First-principles data

tetragonal Hf5AlN8 (space group No. 119), distant pair by vdW-DF-C09 (remark: doubtful: the moment doesn't fit the electron count, so bands are partly filled on this k-mesh) -> net spin moment of the cell 1.649 μB, largest spin moment on one atom 0.115 μB
tetragonal zinc chromite (space group No. 141), F_O center, site fraction 1/16 by TPSS (remark: doubtful: the moment doesn't fit the electron count, so bands are partly filled on this k-mesh) -> net spin moment of the cell 0.890 μB, largest spin moment on one atom 3.075 μB
monoclinic Sc2AlN3 (space group No. 10), neutral V_Sc center (site 3 of 3), 24-atom supercell by PBE (remark: doubtful: the moment doesn't fit the electron count, so bands are partly filled on this k-mesh) -> net spin moment of the cell 1.318 μB, largest spin moment on one atom 0.313 μB
tetradymite-type Bi2Se2Te, neutral Bi_Se center, 35-atom supercell by r2SCAN+rVV10 (remark: doubtful) -> net spin moment of the cell 0.500 μB, largest spin moment on one atom 0.069 μB
MgZnO2 (space group P3m1), N substituting for O (site 2 of 6), 4.17% N by PBE -> net spin moment of the cell 0.999 μB, largest spin moment on one atom 0.379 μB
monoclinic NbS2Cl2 (space group No. 12), neutral V_Nb center, 30-atom supercell by HSE06 (remark: doubtful) -> net spin moment of the cell 1 μB
trigonal Ga3SbAs2 (space group No. 156), Ge_Sb center (site 1 of 2), 12.5% Ge-doped by PBEsol (remark: doubtful) -> net spin moment of the cell 0.325 μB, largest spin moment on one atom 0.023 μB
Bi3SbTe6, Pb_Bi center (site 1 of 3) in a sheet, site fraction 1/6 by r²SCAN (remark: doubtful: the moment doesn't fit the electron count, so bands are partly filled on this k-mesh) -> net spin moment of the cell 0.778 μB, largest spin moment on one atom 0.096 μB
monoclinic hafnium titanate (space group No. 12), neutral V_Hf center, 36-atom supercell by PBEsol (remark: doubtful) -> net spin moment of the cell 2 μB, largest spin moment on one atom 0.392 μB
soluble anhydrite (calcium sulfate) (space group No. 180), neutral V_S center, 36-atom supercell by PBEsol -> net spin moment of the cell 2 μB
trigonal Mg3ZnO4 (space group No. 156), Au_Zn center, site fraction 1/4 by PBE -> net spin moment of the cell 0.998 μB, largest spin moment on one atom 0.349 μB
GaAlN2 (space group C222), Hg substituting for Al, under -1.5% of biaxial strain in the (110) plane ({100} on the underlying cubic axes), 1 in 8 by PBE+D3(BJ) (remark: doubtful: the moment doesn't fit the electron count, so bands are partly filled on this k-mesh) -> net spin moment of the cell 0.829 μB, largest spin moment on one atom 0.081 μB
trigonal Sn2S3Se (space group No. 156), As_S center (site 3 of 3), site fraction 1/12 by PBE+D3(BJ) (remark: doubtful: the moment doesn't fit the electron count, so bands are partly filled on this k-mesh) -> net spin moment of the cell 0.777 μB, largest spin moment on one atom 0.137 μB
triclinic MnZnO2 (space group No. 1), neutral V_Zn center (site 1 of 2), 32-atom supercell by PBE (remark: doubtful: the moment doesn't fit the electron count, so bands are partly filled on this k-mesh) -> net spin moment of the cell 1.879 μB, largest spin moment on one atom 3.792 μB
LiNbO3-type lithium tantalate, Hg_Li center, site fraction 1/14 by PW91 -> net spin moment of the cell 0.999 μB, largest spin moment on one atom 0.399 μB
tetragonal perovskite barium titanate, neutral V_Ba center, biaxial ε∥ = -2.4% on (001), 30 atoms/cell by PBE (remark: doubtful) -> net spin moment of the cell 0.221 μB, largest spin moment on one atom 0.138 μB
rhombohedral MnNi2TiO6 (space group No. 146), Pb_Ni center (site 1 of 2), site fraction 1/8 by PBEsol -> net spin moment of the cell 2 μB, largest spin moment on one atom 2.456 μB
MgHgSeTe (space group R3m), Tl substituting for Hg, 14.3% Tl by PBEsol (remark: doubtful: the moment doesn't fit the electron count, so bands are partly filled on this k-mesh) -> net spin moment of the cell 0.557 μB, largest spin moment on one atom 0.080 μB
cubic Na4Br3Cl (space group No. 221), Te_Br center, 16.7% Te-doped by PBE -> net spin moment of the cell 1 μB, largest spin moment on one atom 0.499 μB
orthorhombic ZnGeCSe (space group No. 24), Li_Zn center, 25% Li-doped by PBE (remark: doubtful) -> net spin moment of the cell 0.004 μB, largest spin moment on one atom 0.001 μB
alpha-lithium nitride, neutral Li_i center, 32-atom supercell by PBEsol (remark: doubtful) -> net spin moment of the cell 0.333 μB, largest spin moment on one atom 0.006 μB
trigonal Al6P5As (space group No. 156), neutral V_Al center (site 1 of 6), 48-atom supercell by PBEsol (remark: doubtful: the moment doesn't fit the electron count, so bands are partly filled on this k-mesh) -> net spin moment of the cell 1.203 μB, largest spin moment on one atom 0.220 μB
tetragonal bismuth oxyselenide (space group No. 139), neutral V_Bi center, 25-atom supercell by PBEsol (remark: doubtful: the moment doesn't fit the electron count, so bands are partly filled on this k-mesh) -> net spin moment of the cell 1.444 μB, largest spin moment on one atom 0.214 μB
carbon, B_C center in a sheet, doped with 12.5% boron, biaxially strained in-plane by +2% by PBEsol (remark: doubtful) -> net spin moment of the cell 0.112 μB, largest spin moment on one atom 0.012 μB
cubic CsRbPdCl6 (space group No. 216), neutral Cu_i center, 36-atom supercell by LDA (remark: doubtful: the moment doesn't fit the electron count, so bands are partly filled on this k-mesh) -> net spin moment of the cell 0.745 μB, largest spin moment on one atom 0.364 μB
monoclinic ScInSi2O7 (space group No. 5), N_O center (site 3 of 4), site fraction 1/21 by optB88-vdW -> net spin moment of the cell 1 μB, largest spin moment on one atom 0.507 μB
cristobalite-type germanium dioxide (space group No. 92), B_Ge center, site fraction 1/8 by PBE -> net spin moment of the cell 1 μB, largest spin moment on one atom 0.181 μB
diamond cubic silicon, N_Si center, site fraction 1/32 by LDA (remark: doubtful) -> net spin moment of the cell 0.321 μB, largest spin moment on one atom 0.016 μB
trigonal In3AlN4 (space group No. 156), C_N center (site 3 of 4), 25% C-doped by HSE06 (remark: doubtful) -> net spin moment of the cell 0.120 μB, largest spin moment on one atom 0.065 μB
In5AlN6 (space group P3m1), neutral In vacancy (site 1 of 5), 36-atom cell by PBE -> net spin moment of the cell 2.999 μB, largest spin moment on one atom 0.492 μB
monoclinic zirconium titanate (space group No. 4), Nb_Ti center, site fraction 1/4 by LAK -> net spin moment of the cell 1 μB, largest spin moment on one atom 0.356 μB
B3N2P (space group R32), O substituting for N (site 2 of 2), 1 in 12 by PBE+D3(BJ) (remark: doubtful) -> net spin moment of the cell 0.337 μB, largest spin moment on one atom 0.019 μB